According to r2SCAN + T-matrix and Boltzmann transport, H on N's site in BN (F-43m) (neutral, H relaxed off the site) (remark: this method missed its lab check) has a lattice thermal conductivity κL (300 K, 1e17 defects/cm³) of 810 W/m-K, a phononic thermal conductivity at 300 K with 1 × 10¹⁸ defects per cubic centimeter of 774 W/m-K, a lattice heat conductivity for 1 × 10¹⁹ defects per cubic centimeter at 300 K of 599 W/m-K, a phonon thermal conductivity at 300 K and a defect density of 1 × 10²⁰ cm⁻³ of 280 W/m-K and a lattice part of the thermal conductivity at 300 K with 1 × 10²¹ defects per cm³ of 89.3 W/m-K. At the rev-vdW-DF2 on r2SCAN+rVV10 geometries level, one N2 molecule in amorphous-phase Na₂Si₂O₅ (at one cell's lowest site, centred 2.44 Å from the nearest atom of the undisturbed glass, closest contact N to Na 2.48 Å) (remark: not checked against measurements; a learned potential made the glass) shows an energy of solution from the gas phase (negative if energetically favourable) of 0.07 eV. According to HSE06, F on O's site next to P on Si's site in HfSiO4 (I41/amd) (charge +1, spin 1/2, about Cs symmetry, nucleus: Hf with 7 O at 2.09 to 2.26 Å and 1 F at 2.22 Å, 3.52 Å from the atom with the most spin) (remark: this charge is never the stable one; the isotropic part lacks core polarization) has an isotropic component of the ¹⁷⁷Hf hyperfine tensor of 16.2 MHz and a dipolar ¹⁷⁷Hf hyperfine coupling constant T (A∥ = a_iso + 2T) of 1.62 MHz. At the HSE06 level, C_Si near the nitrided SiO₂/4H-SiC(112̄0) interface (3.7 Å into the 4H-SiC from interface 1, at a site bonded to 4 C) (remark: one site in one model; one charge is only metastable; this method missed its lab check) shows a -1/-2 trap level above the valence band edge of amorphous SiO₂ of 5.93 eV and a separation between the amorphous SiO₂ conduction-band edge and the -1/-2 trap level, EC − Et of 1.54 eV. According to r²SCAN, an In atom (bonded to 5 O; 3.50 Å from the defect) at an O vacancy with one H 3.6 Å away (charge -1; as H on metal; the missing O was bonded to 2 In, 1 Ga and 1 Zn; the metals nearest to the vacant site are Zn at 1.8 Å, In at 1.8 Å, Zn at 2.5 Å, In at 2.7 Å and In at 3.5 Å) in amorphous phase of In-Ga-Zn-O with 4:1:1 cation stoichiometry (remark: such values missed their lab check, which had only other elements; a learned potential made the glass; it may ionize in a larger cell; metals trap two of the electrons, and in HSE06 such forms are almost never as stable as charge +1) has a ¹¹⁵In NQCC (C_Q) of -239 MHz and an EFG tensor asymmetry of 0.82. According to HISS, In_Si near the a-SiO₂/a-InGaZnO₄ interface (5.8 Å into the amorphous SiO2 from interface 2, at a site bonded to 4 O, Fermi level at the VBM of amorphous InGaZnO4, against tetragonal In and Si) (remark: one site in one model; not converged with the cell's size; a hybrid's energy for a metal is a doubtful reference; not checked against measurements) has a formation energy for a defect charge of +2 of 3.68 eV and a formation energy for a defect charge of +1 of 5.61 eV. At the ωB97X-V level, the reaction of Ni(dmap)2 with CH₃ in the gas phase to form Ni(CH₃N(CH₃)CHCH(CH₃)O)(dmap) + CH₄ (dmap: 1-dimethylamino-2-propoxide) (remark: spin-contaminated) shows a Hirshfeld charge q(Ni) in the first product of 0.25 e. At the harmonic transition-state theory on r2SCAN+rVV10//rev-vdW-DF2 level, the reaction AlH2(Me-amd)* → AlH(Me-amd)* + H* on Al/Ru-terminated RuAl(110) (Me-amd: N,N'-dimethylacetamidinate) (remark: the same calculation in rev-vdW-DF2 missed its lab check on barriers; the slab's lower magnetic state isn't used) shows a lg(k_fwd/s⁻¹) at 200 °C of 12.5, a lg(k_fwd/s⁻¹) at 300 °C of 12.6, a lg(k_fwd/s⁻¹) at 400 °C of 12.7 and a log10 of the reactive sticking coefficient at 300 °C of 0.0. At the HSE06 ΔSCF level, a Si atom (bonded to 3 Si at 2.33 to 2.34 Å and 1 Ge at 2.37 Å; 2.6 Å from the defect's centre; 8.9 Å into the Si0.75Ge0.25 from the interface) at interstitial H (charge -1; 8.9 Å into the Si0.75Ge0.25 from the interface) in a stack of SiO₂ on strained Si₀.₇₅Ge₀.₂₅(001) lattice-matched in plane to Si (remark: atoms' shifts narrowly missed their lab check; one small model of the interface; the alloy is an ordered stand-in; the frozen core made Si's shifts 12% too large in test molecules) shows a Si 2p binding energy shift referenced to the average in the interior of defect-free Si₀.₇₅Ge₀.₂₅ of -0.53 eV. According to rev-vdW-DF2, SiH₂CH₃ on Si-terminated C54 TiSi₂(111) with a preadsorbed bromine density of 8.8 × 10¹⁴ atoms/cm² (1.36 nm² cell) (remark: the surface itself rearranges; the layer rearranges into a higher form than its reference, and a lower one may exist; an adsorbed state may be short-lived; the layer has a lower arrangement that the search missed; the search may have missed a lower arrangement of the layer; may include a further rebuilding of the surface; the layer is metastable) has a q_ads (Bader) of 0.28 e, an adsorption-induced work function change of -0.23 eV and a highest adsorbate normal-mode frequency (harmonic approximation) of 3043 1/cm. According to HSE06, a Ga-site vacancy neighboring an In atom occupying a Ga lattice site (VGa–InGa) in wurtzite GaN (charge -2, spin 1/2, about Cs symmetry, nucleus: N with 4 Ga at 1.94 to 1.97 Å, 2.96 Å from the atom with the most spin, mean of 2 alike) has a spin-up minus spin-down p occupation in the atom's PAW sphere of 0.029 electrons. At the r2SCAN with semicore states level, a Zn atom (bonded to 4 O at 1.97 to 2.09 Å) in amorphous phase of In-Ga-Zn-O with 1:1:4 cation stoichiometry (defect-free, quenched sample 6) (remark: such values missed their lab check; a learned potential made the glass) shows an electric quadrupole interaction constant C_Q(⁶⁷Zn) of 15.8 MHz.